Mg2Zn3S4Se in Imm2, (010) surface, 7.8 Å film / HISS (remark: doubtful: it includes the strain energy of another functional's geometry) / surface energy: 0.54 J/m²
monoclinic Al<sub>5</sub>TaTi<sub>4</sub>(110) surface in P2/m, slab thickness = 5.2 Å / DFT (r2SCAN) / surface energy: 2.23 J/m²
orthorhombic CaTiO3 in Pnma, (001) surface, 8.0 Å film / rigid-ion Morse (force field) / surface energy: 1.66 J/m²
cubic FeIrRuSi(110) surface in F-43m, slab thickness = 6.2 Å / hybrid DFT (HSE06) (remark: doubtful: it includes the strain energy of another functional's geometry) / surface energy: 2.21 J/m²